Calculated properties

Ta substituting for Cu at the (112)[1-10] symmetric tilt grain boundary in θ-CuAl2, with 1.21 solute atoms per square nanometre; PBEsol (remark: not checked against measurements; may include another fault beside the boundary; a lower structure may exist); segregation energy from the same sort of site in bulk CuAl2 (negative if bound) (most stable site) -1.36 eV